Formula; Space group; Case; Functional; Energy relative to the R3m structure [meV/atom]
tetragonal Cd2SeTe; P-4m2; -; PBE+D3(BJ); -3.67
6H-silicon carbide; -; relaxed from P63mc; Vashishta (force field); -3.31